First-principles data

When neutral hafnium on the platinum site (site 1 of 2) in trigonal HfPt4Se10 [P-3m1] (45-atom supercell, elemental reference states) is calculated with rVV10, the defect formation energy is -1.99 eV.